CH3O* on Ni(111), cell cross-section 0.85 nm^2 by rev-vdW-DF2 (remark: not checked against measurements; the surface itself rearranges; at best metastable in rev-vdW-DF2; a forced packing, past saturation) → mean formation energy per adsorbate (11.8 per nm², against CH4(g), H2O(g) and H2(g)) 1.60 eV
reaction WO2Br2⁺(g) → WOBr2(g) + O⁺(g) by ωB97M-V//ωB97X-D3(BJ) (remark: not checked against measurements; a ground state's spin is unsure) → dissociation energy at 0 K 9.31 eV
rock-salt MgO with 4 Be for Mg in 16 formula units, one quasi-random cell, (001) film at -1% biaxial strain, space group P1, pseudocubic axes a ≤ b, single domain at 0 K and fixed strain by LDA (remark: not checked against measurements; r2SCAN+rVV10 misses the rise in permittivity seen in real (Be,Mg)O films) → permittivity between fields of ±1 MV/cm (normal to the film) 10.8, polarization induced by 1 MV/cm (normal to the film) 0.87 μC/cm², energy density stored at 1 MV/cm (normal to the film) 0.43 J/cm³
Si [Fd-3m, #227], Se_Si at the (111) intrinsic stacking fault, charge state 0 by r2SCAN (VASP) (remark: not checked against measurements) → segregation energy (on the site nearest the fault plane, negative if bound) -0.178 eV, change in the fault energy per 1% of sites (estimated for a dilute random solution) -2.8 mJ/m²
Rh(111) (clean surface), C atom (bonded to H, 2 C and Hf; one of 5 alike) of intact adsorbed HfCp(NMe2)3, 1.01 nm⁻² coverage by r2SCAN on r2SCAN+rVV10 geometries → Bader charge of C (ground state) -0.21 e, range of the initial-state C 1s shifts over the like atoms (highest less lowest) 0.13 eV
solid Ru(C5F5)(C5H5) (C5F5 has SMILES Fc1c(F)c(F)[c-](F)c1F), molecular crystal, space group P21/m, 2 formula units per primitive cell, hypothetical packing copied from the Fe analogue by PBE0-D4//rev-vdW-DF2 (remark: the same calculation in rev-vdW-DF2 missed its lab check on differences between like compounds; melting and decomposition are ignored; this method overstates metal-organics' vapor pressures, on average over tenfold) → log10 of the vapor pressure in Pa (0 °C) 2.0, log10 of the vapor pressure in Pa (25 °C) 3.1, log10 of the vapor pressure in Pa (50 °C) 4.0, log10 of the vapor pressure in Pa (100 °C) 5.4, sublimation temperature at a vapor pressure of 1 Torr 276 K
W(CO)6 adsorbate on the clean (111) surface of iridium, non-dissociative adsorption, θ = 0.98 nm⁻² by r2SCAN+rVV10 (remark: this method missed its lab check; at best metastable, as a reacted form is lower in r2SCAN+rVV10) → adsorption energy (negative if bound) -2.04 eV
gas-phase unimolecular decomposition of the ZnH(CF3) cation to the ZnH cation and neutral CF3 by ωB97M-V//ωB97X-D3(BJ) (remark: not checked against measurements) → dissociation energy at 0 K 0.85 eV